Computed values

When Ag₂MgCl₂Br₂ (Cmmm, no. 65) is calculated with DD-RSH-CAM, the theoretical minimum direct energy gap is 3.755 eV. When Hf₂N₂Se (P6₃/mmc, no. 194) (-1.6% biaxial strain in the (0001) plane) is calculated with HSE, the theoretical minimum direct energy gap is 2.979 eV.